- cubic Nb3Ru [#223]: DFT-r2SCAN V/N 17.0 Å^3/atom
- WFe [P63/mmc]: DFT-r2SCAN incompressibility 228 GPa
- tetragonal ScHfSi [#139]: DFT-r2SCAN magnetization M 0.11 Bohr magnetons per atom
- LiMgRhH6 [F-43m]: DFT-HSE06 calculated direct gap Eg^dir 5.12 eV